[hybrid DFT (HSE06)] ScFe2CP (Cmcm), neutral Fe vacancy, 30-atom cell: density of states within about 0.4 eV of the Fermi level = 0.291 states/eV per atom